First-principles data

tetragonal GaSrZn3 in I4mm was studied in DFT-PBEsol (remark: without LO-TO splitting), where its maximum zone-center phonon frequency (no LO-TO splitting) equals 184 cm^-1. orthorhombic ordered MgNi2As0.5P1.5 in Amm2 was studied in DFT-PBEsol (remark: without LO-TO splitting), where its maximum zone-center phonon frequency (no LO-TO splitting) equals 493 cm^-1. Within DFT-r2SCAN, orthorhombic Pd2Pt in Cmcm (-1.5% [001] uniaxial strain) (remark: without LO-TO splitting) is found to have a maximum zone-center phonon frequency (no LO-TO splitting) of 216 cm^-1. β-Nb2C in P-31m was studied in DFT-r2SCAN (remark: without LO-TO splitting), where its maximum zone-center phonon frequency (no LO-TO splitting) equals 641 cm^-1. Within DFT-PBEsol, hexagonal AuLuO2 in P6_3/mmc (remark: without LO-TO splitting) is found to have a maximum zone-center phonon frequency (no LO-TO splitting) of 689 cm^-1. Within DFT-PBEsol, monoclinic As2BrCClSr2 in Cm (-1.5% [010] uniaxial strain) (remark: without LO-TO splitting) is found to have a maximum zone-center phonon frequency (no LO-TO splitting) of 1096 cm^-1. When unstrained PbSe (NaCl type, Fm-3m) is measured, the zone-centre TO phonon is 44 cm⁻¹ (77 K). B1 lead selenide (-1.2% [111] uniaxial strain) was studied in DFT (LDA) (remark: without LO-TO splitting), where its maximum zone-center phonon frequency (no LO-TO splitting) equals 62 cm^-1. Within DFT-r2SCAN, orthorhombic AlCr2Fe in Pmmm (+2.4% (001) biaxial strain, out-of-plane dimension fixed) (remark: without LO-TO splitting) is found to have a maximum zone-center phonon frequency (no LO-TO splitting) of 363 cm^-1. Within SevenNet-l3i5 (machine-learned potential), Zn2Sn2S3Se in Cm (remark: doubtful: it relaxed to a cell whose proportions differ from the given one's by over 8%; without LO-TO splitting) is found to have a maximum zone-center phonon frequency (no LO-TO splitting) of 316 cm^-1. trigonal AgAu2CaZn2 in P-3m1 ((0001) biaxial strain, ε = -1%) was studied in DFT-PBEsol (remark: without LO-TO splitting), where its maximum zone-center phonon frequency (no LO-TO splitting) equals 194 cm^-1. TiTaRuAl in Pmmm was studied in DFT-PBEsol (remark: without LO-TO splitting), where its maximum zone-center phonon frequency (no LO-TO splitting) equals 377 cm^-1. rhombohedral ordered In0.8Ga0.2P0.6Sb0.4 in R3m ((11-20) biaxial strain, ε = +0.8%) was studied in DFT-PBEsol (remark: without LO-TO splitting), where its maximum zone-center phonon frequency (no LO-TO splitting) equals 308 cm^-1.